First-principles data

| formula | space group | theory | conduction-band effective mass [m₀] |
|---|---|---|---|
| Cs2AtBr7 | I4/mmm | r²SCAN+rVV10 | 0.37 |
| GaAlO3 | #33 | r2SCAN | 0.36 |
| C3H2N6O2 | #19 | r²SCAN+rVV10 | 15.00 |
| HgIn4I2Br2 | #12 | r²SCAN+rVV10 | 0.42 |
| PbSbSe2F | #129 | r²SCAN+rVV10 | 0.15 |
| MgZrN2 | #166 | r2SCAN | 0.39 |
| Rb3MnH5 | #140 | r2SCAN | 4.30 |
| Rb2Cr2SnSe6 | C2/m | r²SCAN+rVV10 | 1.50 |
| Tm4(Te4O10)(SO4)4 | P-1 | r2SCAN | 1.30 |
| Sc6ReO12 | #148 | r2SCAN | 6.90 |
| C8H10N4NiO6S2 | #2 | r²SCAN+rVV10 | 18.00 |
| K3SrNi2F9 | P-3m1 | r²SCAN+U | 22.00 |
| K2HgTiS4 | #82 | r²SCAN+rVV10 | 0.75 |
| ordered MgTe0.5Se0.5 | #123 | r2SCAN | 0.27 |
| C7H3CdNO4 | P21/c | r²SCAN+rVV10 | 12.00 |
| MgRuSbO6 | #102 | r2SCAN | 2.20 |